Calculated properties

We ran r2SCAN on AlBMgO4 (Pnma) and found that its position of the strongest Raman peak is 749 cm-1, its integrated intensity of the strongest Raman line as a percentage of the total is 15, its scattering efficiency per unit path length and solid angle of the strongest Raman peak is 4.7 ×10⁻⁹ per cm per sr, its Raman scattering efficiency integrated over the whole spectrum is 31 ×10⁻⁹ per cm per sr and its average electronic contribution to the dielectric constant is 2.82.